Simulation summary

With PBEsol+SOC, we obtain for Mn$_{3}$Ir (space group Pm$\bar{3}$m) a calculated band gap of 0.00 eV. In experiments on Mn3Ir (L12 (AuCu3 type), Pm-3m), the band gap is 0 eV (metallic, no gap).

Calculations on the (11$\bar{2}$0) facet of MgCuAs (space group P3m1) (6.2 Å film) with DFT-LDA (remark: doubtful: the gap is so narrow that the bands may be crossed or inverted) yield a calculated band gap of 0.14 eV.

Calculations on Sc$_{4}$Pd$_{2}$AuIn (space group R$\bar{3}$m) with DFT (PBEsol) yield an elastic constant C33 of 163.8 GPa, an elastic constant C44 of 29.20 GPa, a Poisson's ratio (Hill average) of 0.360, a longitudinal speed of sound in a polycrystal of 4.426 km/s, a transverse speed of sound in a polycrystal of 2.071 km/s and an elastic Debye temperature of 260.7 K.

Calculations on an atomically thin sheet of ordered Sb$_{2}$S$_{0.5}$Te$_{2.5}$ (space group C2/m) (1 layer) with HSE06+D3 yield a mean distance to the nearest neighbour of 2.947 Å, a height between the outermost atoms of 7.344 Å, a lattice constant a of 4.177 Å and a lattice constant b of 7.222 Å.